Simulation summary

## AlCr8Ni3 (C2/m)
r2SCAN results
net magnetic moment μ: 0.0 μ_B/atom

## Chevrel-phase MgMo3Se4 (P-1)
r2SCAN results
net magnetic moment μ: 0.0 μ_B/atom

## Hf2GeC (P63/mmc)
r2SCAN results
net magnetic moment μ: 0.0 μ_B/atom

## Cd6STe5 (P-421m)
r2SCAN+rVV10 results
net magnetic moment μ: 0.0 μ_B/atom

## La2Ni2SbSn3 (Pmma)
r2SCAN results
net magnetic moment μ: 0.0 μ_B/atom

## Ba2Mg2O2Ru (I4/mmm)
r2SCAN+rVV10 results
net magnetic moment μ: 0.0 μ_B/atom

## CuDy4Na3O32Pd24 (Imm2)
r2SCAN results
remark: 4f moments left out
net magnetic moment μ: 0.0 μ_B/atom

## GaNPbSr2 (P21/m)
r2SCAN+rVV10 results
net magnetic moment μ: 0.0 μ_B/atom

## Al2BC3Ga (P63mc)
r2SCAN+rVV10 results
net magnetic moment μ: 0.0 μ_B/atom

## Ti2FeH2 (I4/mmm)
r2SCAN results
net magnetic moment μ: 0.0 μ_B/atom

## Al2C5Cd2Ti9Tl2 (P-6m2)
r2SCAN+rVV10 results
net magnetic moment μ: 0.0 μ_B/atom

## Ir3O6Tl (Cmcm)
r2SCAN results
net magnetic moment μ: 0.1 μ_B/atom

## MoO3 (I-43m)
r2SCAN+U results
net magnetic moment μ: 0.0 μ_B/atom

## Be4CrN4 (P63mc)
r2SCAN results
net magnetic moment μ: 0.0 μ_B/atom

## C2In2TaV2 (P-3m1)
PBEsol results
net magnetic moment μ: 0.0 μ_B/atom

## As2CNb2Si (P-4m2)
r2SCAN results
net magnetic moment μ: 0.0 μ_B/atom

## Nd11S8Se8 (P-4)
r2SCAN results
remark: 4f moments left out
net magnetic moment μ: 0.0 μ_B/atom

## I3LiTh2 (I4/mmm)
r2SCAN+rVV10 results
remark: the magnetic order is undecided
net magnetic moment μ: 0.1 μ_B/atom

## Ca7Ge2S6 (R-3m)
r2SCAN+rVV10 results
net magnetic moment μ: 0.0 μ_B/atom

## As2MnO4 (P42/mbc)
r2SCAN+U results
net magnetic moment μ: 0.0 μ_B/atom

## TcSi15N31F (R3)
r2SCAN results
remark: the magnetic order is undecided
net magnetic moment μ: 0.1 μ_B/atom

## Zn5Ga10Se12S8 (I-4)
r2SCAN+rVV10 results
net magnetic moment μ: 0.0 μ_B/atom

## OSTh (P213)
r2SCAN+rVV10 results
net magnetic moment μ: 0.0 μ_B/atom

## Pd27Sn25Ti26 (R3)
r2SCAN results
remark: the magnetic order is undecided
net magnetic moment μ: 0.0 μ_B/atom

## C54LuNb26TiV26 (P-3m1)
PBEsol results
net magnetic moment μ: 0.0 μ_B/atom

## AlC2PbTi4 (P63/mmc)
r2SCAN results
net magnetic moment μ: 0.0 μ_B/atom

## LaNaO15Sr3Ti5 (I-42m)
r2SCAN results
net magnetic moment μ: 0.0 μ_B/atom

## AgBa2Li3Te4 (Pmc21)
r2SCAN+rVV10 results
net magnetic moment μ: 0.0 μ_B/atom

## Hf3O12Sc4 (R3)
r2SCAN results
net magnetic moment μ: 0.0 μ_B/atom

## GeSi7 (P63mc)
HSE06 results
net magnetic moment μ: 0.0 μ_B/atom

## Hf4KN7Zr2 (R-3m)
r2SCAN results
net magnetic moment μ: 0.0 μ_B/atom

## Co7GaY4 (R-3m)
r2SCAN results
remark: the magnetic order is undecided
net magnetic moment μ: 0.7 μ_B/atom